Calculated properties

| formula | symmetry | system | method | remark | result |
|---|---|---|---|---|---|
| CsRbKIrBr6 | F-43m | - | DFT-PBEsol | - | V/N 33.6 A^3/atom |
| monoclinic ordered MgTe₀.₇₅S₀.₂₅ | Cm | - | DFT-PBEsol | - | theoretical lowest direct bandgap 1.824 eV |
| tetragonal niobium titanium germanide NbTiGe | I4/mmm | in the unit cell of HfTiGe | DFT-PBEsol | without LO-TO splitting | maximum zone-center phonon frequency (no LO-TO splitting) 341 cm-1 |
| rhombohedral scandium indium aluminum nitride Sc₂In₂AlN₅ | R3m | at p = 4 GPa | DD-r2SCANH | - | theoretical bandgap energy 3.14 eV |